Simulation summary

According to DFT-r2SCAN, monoclinic AlZn$_{3}$Pd$_{2}$ [C2/c, monoclinic] has an imaginary part of the dielectric constant due to interband transitions at 0.5 eV of 61, an imaginary part of the dielectric constant due to interband transitions at 0.75 eV of 34, an imaginary part of the dielectric constant due to interband transitions at 1 eV of 24, an imaginary part of the dielectric constant due to interband transitions at 1.25 eV of 28, an imaginary part of the dielectric constant due to interband transitions at 1.5 eV of 20 and an imaginary part of the dielectric constant due to interband transitions at 2 eV of 13.
According to DFT-r2SCAN, BaPd8P4 [I4/m] has an imaginary part of the dielectric constant due to interband transitions at 3 eV of 7.0 and an imaginary part of the dielectric constant due to interband transitions at 5 eV of 5.5.
According to DFT-r2SCAN, tetragonal Bi$_{2}$InTi$_{5}$ [I4/mcm, tetragonal] has an imaginary part of the dielectric constant due to interband transitions at 0.5 eV of 52, an imaginary part of the dielectric constant due to interband transitions at 0.75 eV of 45, an imaginary part of the dielectric constant due to interband transitions at 1 eV of 32, an imaginary part of the dielectric constant due to interband transitions at 1.25 eV of 28, an imaginary part of the dielectric constant due to interband transitions at 1.5 eV of 22 and an imaginary part of the dielectric constant due to interband transitions at 2 eV of 15.
According to DFT-r2SCAN, hexagonal SnSc$_{2}$ [P6$_{3}$/mmc, hexagonal] has an imaginary part of the dielectric constant due to interband transitions at 0.5 eV of 26, an imaginary part of the dielectric constant due to interband transitions at 0.75 eV of 30, an imaginary part of the dielectric constant due to interband transitions at 1 eV of 19, an imaginary part of the dielectric constant due to interband transitions at 1.25 eV of 17, an imaginary part of the dielectric constant due to interband transitions at 1.5 eV of 18 and an imaginary part of the dielectric constant due to interband transitions at 2 eV of 18.
According to DFT-r2SCAN, La2Pt3Si5 [Ibam] has an imaginary part of the dielectric constant due to interband transitions at 0.5 eV of 62, an imaginary part of the dielectric constant due to interband transitions at 0.75 eV of 38, an imaginary part of the dielectric constant due to interband transitions at 1 eV of 33, an imaginary part of the dielectric constant due to interband transitions at 1.25 eV of 25, an imaginary part of the dielectric constant due to interband transitions at 1.5 eV of 20 and an imaginary part of the dielectric constant due to interband transitions at 2 eV of 17.
At the r2SCAN+rVV10 level, monoclinic InSr$_{3}$O [C2/m, monoclinic] shows an imaginary part of the dielectric constant due to interband transitions at 0.5 eV of 39, an imaginary part of the dielectric constant due to interband transitions at 0.75 eV of 35, an imaginary part of the dielectric constant due to interband transitions at 1 eV of 21, an imaginary part of the dielectric constant due to interband transitions at 1.25 eV of 13, an imaginary part of the dielectric constant due to interband transitions at 1.5 eV of 8.4 and an imaginary part of the dielectric constant due to interband transitions at 2 eV of 5.7.
According to DFT-r2SCAN, orthorhombic Al$_{2}$CuMo [Cmmm, orthorhombic] has an imaginary part of the dielectric constant due to interband transitions at 3 eV of 13 and an imaginary part of the dielectric constant due to interband transitions at 5 eV of 12.
At the DFT-r2SCAN level, monoclinic InY$_{2}$Ge [P2$_{1}$/m, monoclinic] shows an imaginary part of the dielectric constant due to interband transitions at 3 eV of 12 and an imaginary part of the dielectric constant due to interband transitions at 5 eV of 9.4.
According to DFT-r2SCAN, monoclinic Zn$_{3}$Pd$_{4}$Mg$_{2}$ [C2/m, monoclinic] has an imaginary part of the dielectric constant due to interband transitions at 0.5 eV of 46, an imaginary part of the dielectric constant due to interband transitions at 0.75 eV of 34, an imaginary part of the dielectric constant due to interband transitions at 1 eV of 25, an imaginary part of the dielectric constant due to interband transitions at 1.25 eV of 18, an imaginary part of the dielectric constant due to interband transitions at 1.5 eV of 15 and an imaginary part of the dielectric constant due to interband transitions at 2 eV of 9.9.
According to DFT-r2SCAN, tetragonal CuLaON [P4/nmm, tetragonal] has an imaginary part of the dielectric constant due to interband transitions at 0.5 eV of 6.1, an imaginary part of the dielectric constant due to interband transitions at 0.75 eV of 3.3, an imaginary part of the dielectric constant due to interband transitions at 1 eV of 2.4, an imaginary part of the dielectric constant due to interband transitions at 1.25 eV of 6.2, an imaginary part of the dielectric constant due to interband transitions at 1.5 eV of 5.5 and an imaginary part of the dielectric constant due to interband transitions at 2 eV of 2.5.
At the DFT-r2SCAN level, monoclinic NbTiSc$_{2}$N$_{4}$ [P2/m, monoclinic] shows an imaginary part of the dielectric constant due to interband transitions at 0.5 eV of 40, an imaginary part of the dielectric constant due to interband transitions at 0.75 eV of 14, an imaginary part of the dielectric constant due to interband transitions at 1 eV of 5.0, an imaginary part of the dielectric constant due to interband transitions at 1.25 eV of 9.5, an imaginary part of the dielectric constant due to interband transitions at 1.5 eV of 15 and an imaginary part of the dielectric constant due to interband transitions at 2 eV of 4.6.
According to DFT-r2SCAN, tetragonal ordered Hf$_{0.5}$Zr$_{0.5}$Ir$_{3}$ [P4/mmm, tetragonal] has an imaginary part of the dielectric constant due to interband transitions at 3 eV of 24 and an imaginary part of the dielectric constant due to interband transitions at 5 eV of 15.
According to DFT-r2SCAN, orthorhombic Rh$_{2}$Ni$_{2}$La$_{3}$Si$_{4}$ [Immm, orthorhombic] has an imaginary part of the dielectric constant due to interband transitions at 0.5 eV of 71, an imaginary part of the dielectric constant due to interband transitions at 0.75 eV of 53, an imaginary part of the dielectric constant due to interband transitions at 1 eV of 36, an imaginary part of the dielectric constant due to interband transitions at 1.25 eV of 26, an imaginary part of the dielectric constant due to interband transitions at 1.5 eV of 17 and an imaginary part of the dielectric constant due to interband transitions at 2 eV of 13.
At the DFT-r2SCAN level, tetragonal Ni$_{2}$TiSi$_{3}$ [I4/mmm, tetragonal] shows an imaginary part of the dielectric constant due to interband transitions at 0.5 eV of 41, an imaginary part of the dielectric constant due to interband transitions at 0.75 eV of 27, an imaginary part of the dielectric constant due to interband transitions at 1 eV of 23, an imaginary part of the dielectric constant due to interband transitions at 1.25 eV of 26, an imaginary part of the dielectric constant due to interband transitions at 1.5 eV of 29 and an imaginary part of the dielectric constant due to interband transitions at 2 eV of 22.
According to DFT-r2SCAN, tetragonal Al$_{4}$Ir$_{3}$Fe [I4/mmm, tetragonal] has an imaginary part of the dielectric constant due to interband transitions at 0.5 eV of 14, an imaginary part of the dielectric constant due to interband transitions at 0.75 eV of 7.4, an imaginary part of the dielectric constant due to interband transitions at 1 eV of 7.3, an imaginary part of the dielectric constant due to interband transitions at 1.25 eV of 8.8, an imaginary part of the dielectric constant due to interband transitions at 1.5 eV of 12 and an imaginary part of the dielectric constant due to interband transitions at 2 eV of 14.
At the DFT-r2SCAN level, orthorhombic ordered In$_{0.75}$Ga$_{0.25}$ [Imm2, orthorhombic] shows an imaginary part of the dielectric constant due to interband transitions at 0.5 eV of 160, an imaginary part of the dielectric constant due to interband transitions at 0.75 eV of 144, an imaginary part of the dielectric constant due to interband transitions at 1 eV of 80, an imaginary part of the dielectric constant due to interband transitions at 1.25 eV of 51, an imaginary part of the dielectric constant due to interband transitions at 1.5 eV of 31 and an imaginary part of the dielectric constant due to interband transitions at 2 eV of 12.
At the DFT-r2SCAN level, tetragonal Al$_{4}$ZnRh$_{5}$ [P4/mmm, tetragonal] shows an imaginary part of the dielectric constant due to interband transitions at 0.5 eV of 32, an imaginary part of the dielectric constant due to interband transitions at 0.75 eV of 21, an imaginary part of the dielectric constant due to interband transitions at 1 eV of 23, an imaginary part of the dielectric constant due to interband transitions at 1.25 eV of 23, an imaginary part of the dielectric constant due to interband transitions at 1.5 eV of 20 and an imaginary part of the dielectric constant due to interband transitions at 2 eV of 17.
According to r2SCAN+rVV10, tetragonal AuPtBa$_{2}$N [P4/mmm, tetragonal] has an imaginary part of the dielectric constant due to interband transitions at 0.5 eV of 26, an imaginary part of the dielectric constant due to interband transitions at 0.75 eV of 24, an imaginary part of the dielectric constant due to interband transitions at 1 eV of 17, an imaginary part of the dielectric constant due to interband transitions at 1.25 eV of 12, an imaginary part of the dielectric constant due to interband transitions at 1.5 eV of 9.2 and an imaginary part of the dielectric constant due to interband transitions at 2 eV of 4.8.
At the DFT-r2SCAN level, TiRh3Zn2 [Cmmm] shows an imaginary part of the dielectric constant due to interband transitions at 0.5 eV of 44, an imaginary part of the dielectric constant due to interband transitions at 0.75 eV of 41, an imaginary part of the dielectric constant due to interband transitions at 1 eV of 37, an imaginary part of the dielectric constant due to interband transitions at 1.25 eV of 26, an imaginary part of the dielectric constant due to interband transitions at 1.5 eV of 21 and an imaginary part of the dielectric constant due to interband transitions at 2 eV of 21.
At the DFT-r2SCAN level, TaFe2Ir [P4/mmm] shows an imaginary part of the dielectric constant due to interband transitions at 3 eV of 20 and an imaginary part of the dielectric constant due to interband transitions at 5 eV of 12.
At the DFT-r2SCAN level, orthorhombic Cu$_{4}$SrSi$_{2}$ [Cmmm, orthorhombic] shows an imaginary part of the dielectric constant due to interband transitions at 0.5 eV of 27, an imaginary part of the dielectric constant due to interband transitions at 0.75 eV of 14, an imaginary part of the dielectric constant due to interband transitions at 1 eV of 18, an imaginary part of the dielectric constant due to interband transitions at 1.25 eV of 12, an imaginary part of the dielectric constant due to interband transitions at 1.5 eV of 12 and an imaginary part of the dielectric constant due to interband transitions at 2 eV of 9.7.
According to DFT-r2SCAN, hexagonal In$_{4}$Ca$_{3}$Ge$_{2}$ [P-62m, hexagonal] has an imaginary part of the dielectric constant due to interband transitions at 3 eV of 15 and an imaginary part of the dielectric constant due to interband transitions at 5 eV of 4.1.
At the DFT-r2SCAN level, monoclinic SnCu$_{2}$Ba$_{2}$ [C2/c, monoclinic] shows an imaginary part of the dielectric constant due to interband transitions at 0.5 eV of 32, an imaginary part of the dielectric constant due to interband transitions at 0.75 eV of 47, an imaginary part of the dielectric constant due to interband transitions at 1 eV of 33, an imaginary part of the dielectric constant due to interband transitions at 1.25 eV of 30, an imaginary part of the dielectric constant due to interband transitions at 1.5 eV of 27 and an imaginary part of the dielectric constant due to interband transitions at 2 eV of 16.
At the DFT-r2SCAN level, Ca2PtGe2 [P4/mbm] shows an imaginary part of the dielectric constant due to interband transitions at 3 eV of 21 and an imaginary part of the dielectric constant due to interband transitions at 5 eV of 7.2.
According to DFT-r2SCAN, cubic SnIr$_{6}$La$_{12}$ [Im-3, cubic] has an imaginary part of the dielectric constant due to interband transitions at 0.5 eV of 58, an imaginary part of the dielectric constant due to interband transitions at 0.75 eV of 47, an imaginary part of the dielectric constant due to interband transitions at 1 eV of 42, an imaginary part of the dielectric constant due to interband transitions at 1.25 eV of 38, an imaginary part of the dielectric constant due to interband transitions at 1.5 eV of 29 and an imaginary part of the dielectric constant due to interband transitions at 2 eV of 18.
According to DFT-r2SCAN, tetragonal RhNiCo$_{2}$ [I-4m2, tetragonal] has an imaginary part of the dielectric constant due to interband transitions at 0.5 eV of 79, an imaginary part of the dielectric constant due to interband transitions at 0.75 eV of 49, an imaginary part of the dielectric constant due to interband transitions at 1 eV of 38, an imaginary part of the dielectric constant due to interband transitions at 1.25 eV of 36, an imaginary part of the dielectric constant due to interband transitions at 1.5 eV of 32 and an imaginary part of the dielectric constant due to interband transitions at 2 eV of 28.
According to DFT-r2SCAN, Ag4ZnGa7 [P-3m1] has an imaginary part of the dielectric constant due to interband transitions at 0.5 eV of 159, an imaginary part of the dielectric constant due to interband transitions at 0.75 eV of 95, an imaginary part of the dielectric constant due to interband transitions at 1 eV of 57, an imaginary part of the dielectric constant due to interband transitions at 1.25 eV of 44, an imaginary part of the dielectric constant due to interband transitions at 1.5 eV of 28 and an imaginary part of the dielectric constant due to interband transitions at 2 eV of 21.
According to DFT-r2SCAN, Y2SnC [R-3m] has an imaginary part of the dielectric constant due to interband transitions at 0.5 eV of 0.00, an imaginary part of the dielectric constant due to interband transitions at 0.75 eV of 2.4, an imaginary part of the dielectric constant due to interband transitions at 1 eV of 14, an imaginary part of the dielectric constant due to interband transitions at 1.25 eV of 17, an imaginary part of the dielectric constant due to interband transitions at 1.5 eV of 20 and an imaginary part of the dielectric constant due to interband transitions at 2 eV of 11.
According to DFT-r2SCAN, orthorhombic AuTi$_{3}$N [Cmcm, orthorhombic] has an imaginary part of the dielectric constant due to interband transitions at 0.5 eV of 48, an imaginary part of the dielectric constant due to interband transitions at 0.75 eV of 42, an imaginary part of the dielectric constant due to interband transitions at 1 eV of 37, an imaginary part of the dielectric constant due to interband transitions at 1.25 eV of 26, an imaginary part of the dielectric constant due to interband transitions at 1.5 eV of 29 and an imaginary part of the dielectric constant due to interband transitions at 2 eV of 23.
According to DFT-r2SCAN, Ta4NbMo3 [Pmmm] has an imaginary part of the dielectric constant due to interband transitions at 0.5 eV of 95, an imaginary part of the dielectric constant due to interband transitions at 0.75 eV of 36, an imaginary part of the dielectric constant due to interband transitions at 1 eV of 23, an imaginary part of the dielectric constant due to interband transitions at 1.25 eV of 23, an imaginary part of the dielectric constant due to interband transitions at 1.5 eV of 21 and an imaginary part of the dielectric constant due to interband transitions at 2 eV of 16.
According to DFT-r2SCAN, tetragonal AgSc$_{2}$YO [P4/mmm, tetragonal] has an imaginary part of the dielectric constant due to interband transitions at 0.5 eV of 36, an imaginary part of the dielectric constant due to interband transitions at 0.75 eV of 28, an imaginary part of the dielectric constant due to interband transitions at 1 eV of 22, an imaginary part of the dielectric constant due to interband transitions at 1.25 eV of 19, an imaginary part of the dielectric constant due to interband transitions at 1.5 eV of 18 and an imaginary part of the dielectric constant due to interband transitions at 2 eV of 15.
At the DFT-r2SCAN level, monoclinic BiSc$_{6}$As$_{2}$S$_{3}$ [C2/m, monoclinic] shows an imaginary part of the dielectric constant due to interband transitions at 0.5 eV of 45, an imaginary part of the dielectric constant due to interband transitions at 0.75 eV of 12, an imaginary part of the dielectric constant due to interband transitions at 1 eV of 7.6, an imaginary part of the dielectric constant due to interband transitions at 1.25 eV of 6.0, an imaginary part of the dielectric constant due to interband transitions at 1.5 eV of 6.7 and an imaginary part of the dielectric constant due to interband transitions at 2 eV of 8.5.